Simulation summary

When the Ga_{i} defect in trigonal Ta2C in No. 164 is calculated with PBEsol on r²SCAN geometries (remark: not checked against measurements; it pushes an atom of C off its site), the heat of solution of Ga from bulk gallium is 4.48 eV.
We ran rev-vdW-DF2 on r²SCAN+rVV10 geometries on one H2O molecule in glassy MgAl2O4 (most stable site in a single supercell, center 2.03 Å from the nearest unperturbed host atom, shortest guest–host distance d(H–O) = 1.47 Å) (remark: not checked against measurements; a learned potential made the glass; bonds of the glass change; for the intact gas, which may also react with the glass) and found that its solution energy (relative to the free gas, negative if bound) is -0.32 eV.
We ran PBEsol on rescaled r²SCAN geometries on I trapped at a vacancy of C in TiC in Fm-3m (I next to 6 Ti and 12 C, including the vacancy's formation, I taken from I2 gas, removed C referred to the pure element) (remark: not checked against measurements; the small cell strains the trapped impurity, raising its energy) and found that its solution energy without ZPE correction is 6.08 eV and its ZPE-corrected solution energy (ZPE from r2SCAN) is 6.11 eV.
We ran optB86b-vdW on r²SCAN geometries on the Cd_{Au} defect in cubic AuAl2 in No. 225 (remark: not checked against measurements) and found that its solution energy of Cd relative to bulk Cd and bulk Au is 2.13 eV.
We ran r²SCAN+rVV10 on r²SCAN geometries on a single interstitial Co atom in a-HfAl2O5 (charge state -1, EF at midgap, averaged over the lowest-energy site of each cell) (remark: not checked against measurements; a learned potential made the glass; the glass settled further in some cells) and found that its insertion energy relative to bulk Co is 3.96 eV and its solution energy relative to a free cobalt atom is -0.93 eV.
We ran DFT-r2SCAN on an extra Pd atom in amorphous W2C (relaxed from the largest voids, mean over sites) (remark: not checked against measurements; a learned potential made the glass; the glass settled further at some sites; an estimate, as the glass settled further at some sites) and found that its insertion energy relative to bulk Pd is 0.88 eV.
We ran optB86b-vdW on r²SCAN geometries on the Ti_{Ni} defect in trigonal Ni2Al3 in No. 164 (chemical potentials bounded by the elemental phases or spontaneous vacancy formation, competing compounds not considered) (remark: not checked against measurements) and found that its solution energy of Ti under Ni-rich conditions, relative to bulk Ti is 2.89 eV and its solution energy of Ti under Al-rich conditions, relative to bulk Ti is 1.35 eV.
When the Ar_{i} defect in orthorhombic RhSi in No. 62 (preferred site, Ar(g) reference state) is calculated with RPBE on rescaled r²SCAN geometries (remark: not checked against measurements; the small cell strains the interstitial, raising its energy), the solution energy without ZPE correction is 9.23 eV and the ZPE-corrected solution energy (ZPE from r2SCAN) is 9.28 eV.